Simulation summary

compound & space group & functional & remark & result \\
\hline
CdHgZn3S5 & R3m & GGA-PBEsol & - & elastic constant C13 48.10 GPa; elastic constant C33 129.4 GPa; elastic constant C44 21.60 GPa; Poisson's ratio (Hill average) 0.340; longitudinal speed of sound in a polycrystal 4.435 km/s; transverse speed of sound in a polycrystal 2.182 km/s \\
Ag2CdZn3AlGaS8 & P1 & TM & doubtful: it includes the strain energy of another functional's geometry & formation energy -0.66 eV/atom \\
hexagonal tripotassium arsenide & - & r²SCAN & without LO-TO splitting & highest zone-center phonon frequency 144 cm-1 \\
NiZnAs & P4/nmm & SevenNet-l3i5 (machine-learned potential) & - & elastic constant C44 22.66 GPa; Poisson's ratio (Hill average) 0.413; longitudinal speed of sound in a polycrystal 4.007 km/s; transverse speed of sound in a polycrystal 1.546 km/s; elastic Debye temperature 212.8 K \\